Calculated properties

C₅Si₄V [R3m, No. 160], at the lattice parameters of HfSi₄C₅ by DFT (r2SCAN) => average distance from each atom to its closest neighbor 1.935 Å, ⟨dNN⟩ (V site, 4-fold coordination) 2.009 Å